Computed values

- low-cristobalite SiO2(101) (single-silanol coverage: 4.9 nm⁻²), band of the Si-O stretch of OH bonded to Si (mixed with the bend of OH bonded to Si; motion of the slab's own bonds; the higher in wavenumber of 2 such; one mode per cell) at the reacting site before the step O-H* + Ir(MeCp)(chd) → O-Ir(chd)* + MeCpH (chd = 1,3-cyclohexadiene), 1.6 nm² cell: rev-vdW-DF2 avg. bond length (stretching bonds) 1.644 Å